[r2SCAN] orthorhombic CoSe2, (110) surface, a half layer of Se termination above Se and, on the other side, a half layer of Se termination above Se and 2 Co: avg. surface energy γs = 0.64 J/m2, mean direction-averaged surface stress (tensile positive) = 2.9 N/m
[r2SCAN+U] tetragonal Cs2V5O13 in I4mm, No. 107, (101) surface, a half layer of O termination above O and, on the other side, a half layer of O termination above 2 O and V: avg. surface energy γs = 0.46 J/m2, ESS − EV (filled surface states) = 0.52 eV, bulk CBM minus lowest unoccupied surface-state energy = 0.12 eV, mean direction-averaged surface stress (tensile positive) = 0.2 N/m
[r2SCAN] rhombohedral Mg13Ir3 in R-3c, No. 167, (10-11) surface, 2 Mg termination above Mg and, on the other side, Mg termination above Mg2Ir: avg. surface energy γs = 1.06 J/m2, mean direction-averaged surface stress (tensile positive) = 0.9 N/m
[r2SCAN] tetragonal SrRhIrGa2 in I-4m2, No. 119, (103) surface, Rh termination above Ga and, on the other side, Ir termination above Ga: avg. surface energy γs = 1.31 J/m2, mean direction-averaged surface stress (tensile positive) = 0.4 N/m
[r2SCAN] SrGa3(BO3)4 in R32, (11-20) surface, ending in O over 2 O and Ga and, on the other side, ending in 4 O over 2 Ga: avg. surface energy γs = 1.05 J/m2, mean direction-averaged surface stress (tensile positive) = 2.5 N/m
[r2SCAN] cubic UCo in I213, No. 199, (211) surface, U (out of UCo) termination above Co and, on the other side, U termination above Co (out of UCo) and UCo: avg. surface energy γs = 2.29 J/m2, mean direction-averaged surface stress (tensile positive) = 3.1 N/m
[r2SCAN] orthorhombic LuNiGa4 in Cmcm, No. 63, (010) surface, 2 Ga termination above Ga and, on the other side, Ga termination above Lu: avg. surface energy γs = 1.30 J/m2, mean direction-averaged surface stress (tensile positive) = 1.4 N/m
[r2SCAN] tetragonal Co9Si4B2 in I-42m, No. 121, (001) surface, CoB (out of CoB2) termination above 2 Si and, on the other side, B (out of CoB2) termination above 2 Si: avg. surface energy γs = 2.14 J/m2, mean direction-averaged surface stress (tensile positive) = 1.0 N/m
[r2SCAN] cubic TaMnFeAl in F-43m, No. 216, (111) surface, Ta termination above Fe and, on the other side, Mn termination above Al: avg. surface energy γs = 2.37 J/m2, mean direction-averaged surface stress (tensile positive) = 3.6 N/m
[r2SCAN] tetragonal Mg2CrIr5B2 in P4/mbm, No. 127, (001) surface, Mg2CrB2 termination above 5 Ir and, on the other side, 5 Ir termination above Mg2CrB2: avg. surface energy γs = 2.75 J/m2, mean direction-averaged surface stress (tensile positive) = 2.5 N/m
[r2SCAN+rVV10] BaAs2 in Pc, (001) surface, ending in BaAs over As and, on the other side, ending in Ba over BaAs: avg. surface energy γs = 0.65 J/m2, mean direction-averaged surface stress (tensile positive) = 0.6 N/m
[r2SCAN] orthorhombic CaZn2In in Pmma, No. 51, (100) surface, Zn termination above CaZnIn and, on the other side, CaZnIn termination above Zn: avg. surface energy γs = 0.88 J/m2, mean direction-averaged surface stress (tensile positive) = 1.3 N/m
[r2SCAN] TaNb5C4 in C2/m, (001) surface, ending in Nb over Nb and C and, on the other side, ending in Nb over C: avg. surface energy γs = 2.87 J/m2, mean direction-averaged surface stress (tensile positive) = 0.9 N/m
[r2SCAN] tetragonal Ba2RhO4 in I4/mmm, No. 139, (101) surface, O termination above Ba and, on the other side, Ba termination above O: avg. surface energy γs = 1.16 J/m2, mean direction-averaged surface stress (tensile positive) = 1.6 N/m
[r2SCAN] LiCu2Si in Fm-3m, (100) surface, ending in 2 Cu over LiSi and, on the other side, ending in LiSi over 2 Cu: avg. surface energy γs = 1.45 J/m2, mean direction-averaged surface stress (tensile positive) = 1.5 N/m
[r2SCAN] GaAl3N4 in P-43m, (210) surface, ending in Ga (out of GaAl) over half a plane of N, half a plane of Al and 2 N and, on the other side, ending in half a plane of Al over half a plane of N, Al (out of GaAl) and 2 N: avg. surface energy γs = 3.31 J/m2, ESS − EV (filled surface states) = 0.84 eV, bulk CBM minus lowest unoccupied surface-state energy = 2.01 eV, mean direction-averaged surface stress (tensile positive) = -1.2 N/m
[r2SCAN] Mn3RhN antiperovskite, (110) surface, MnRhN termination above 2 Mn and, on the other side, 2 Mn termination above MnRhN: avg. surface energy γs = 1.91 J/m2, mean direction-averaged surface stress (tensile positive) = 1.2 N/m
[r2SCAN] monoclinic FeV2Se4 in Cm, No. 8, (20-1) surface, Se termination above Se and V and, on the other side, Se termination above Se and Fe: avg. surface energy γs = 0.25 J/m2, mean direction-averaged surface stress (tensile positive) = 1.4 N/m
[r2SCAN] Ca3Zn4In2 in C2/m, (20-1) surface, ending in Zn over Zn and, on the other side, ending in Ca over Zn: avg. surface energy γs = 0.89 J/m2, mean direction-averaged surface stress (tensile positive) = 0.3 N/m
[r2SCAN] tetragonal BaPd2P2 in P4/mmm, No. 123, (100) surface, BaPd termination above PdP2 and, on the other side, PdP2 termination above BaPd: avg. surface energy γs = 1.18 J/m2, mean direction-averaged surface stress (tensile positive) = 0.5 N/m
[r2SCAN] trigonal FeCo3Ga2 in P-3m1, No. 164, (10-10) surface, FeCo2Ga termination above FeCo2Ga and, on the other side, Co2Ga2 termination above FeCo2Ga: avg. surface energy γs = 2.28 J/m2, mean direction-averaged surface stress (tensile positive) = 2.1 N/m
[r2SCAN] monoclinic Y2Sc4Al3C3 in C2/c, No. 15, (001) surface, 3 Al termination above Y and, on the other side, Y termination above 2 Sc: avg. surface energy γs = 1.29 J/m2, mean direction-averaged surface stress (tensile positive) = 0.3 N/m
[r2SCAN] delafossite EuCuO2, (10-11) surface, a half layer of O termination above Cu and, on the other side, a half layer of O termination above Eu: avg. surface energy γs = 1.20 J/m2, mean direction-averaged surface stress (tensile positive) = 0.2 N/m
[r2SCAN] tetragonal Ag2AuSiS4 in I-42m, No. 121, (110) surface, S termination above 2 Ag and, on the other side, AuSiS2 termination above S: avg. surface energy γs = 0.35 J/m2, mean direction-averaged surface stress (tensile positive) = 0.9 N/m
[r2SCAN] orthorhombic La4Ga6O15 in Ima2, No. 46, (110) surface, a half layer of Ga termination above O: avg. surface energy γs = 1.29 J/m2, ESS − EV (filled surface states) = 0.43 eV, bulk CBM minus lowest unoccupied surface-state energy = 0.65 eV, mean direction-averaged surface stress (tensile positive) = -0.2 N/m
[r2SCAN] Ag2GaBS4 in I-4, (101) surface, ending in Ag over S and, on the other side, ending in S over B: avg. surface energy γs = 0.36 J/m2, mean direction-averaged surface stress (tensile positive) = 0.3 N/m
[r2SCAN] cubic FeSi64 in P-43m, No. 215, (110) surface, 16 Si termination above 16 Si and FeSi16 and, on the other side, 16 Si termination above FeSi16: avg. surface energy γs = 1.69 J/m2, mean direction-averaged surface stress (tensile positive) = 0.4 N/m
[r2SCAN] hexagonal YRh3B2 in P6/mmm, No. 191, (10-10) surface, YRh termination above B and, on the other side, B termination above 2 Rh: avg. surface energy γs = 2.14 J/m2, mean direction-averaged surface stress (tensile positive) = 0.8 N/m
[r2SCAN] U4Tc7Si6 in Im-3m, (100) surface, ending in U4Tc2 over Si and, on the other side, ending in Si over Tc5Si4: avg. surface energy γs = 2.31 J/m2, mean direction-averaged surface stress (tensile positive) = 3.0 N/m
[r2SCAN] Mg6HfS8 in Fm-3m, (210) surface, ending in Mg2S2 (out of Mg2HfS4) over Mg4S4 and, on the other side, ending in HfS2 (out of Mg2HfS4) over Mg4S4: avg. surface energy γs = 0.79 J/m2, ESS − EV (filled surface states) = 0.59 eV, mean direction-averaged surface stress (tensile positive) = 0.5 N/m
[r2SCAN] cubic ZrMn4Al in F-43m, No. 216, (100) surface, Zr termination above 2 Mn and, on the other side, 2 Mn termination above Al: avg. surface energy γs = 2.03 J/m2, mean direction-averaged surface stress (tensile positive) = 0.0 N/m
[r2SCAN] Zr3RhPd2Al3 in P-62m, (11-21) surface, ending in 2 Pd over 2 Zr and, on the other side, ending in RhAl over Zr: avg. surface energy γs = 1.74 J/m2, mean direction-averaged surface stress (tensile positive) = 1.8 N/m